DFT results

Calculations on Bi2CsCuK4 in R-3m with BEEF-vdW yield a Cs5CuBi2–K5CuBi2 mixing energy (R-3m endmembers as reference) of -3.124 meV/atom.
With BEEF-vdW, we obtain for Cs4KCuBi2 in R-3m a Cs5CuBi2–K5CuBi2 mixing energy (R-3m endmembers as reference) of 26.84 meV/atom.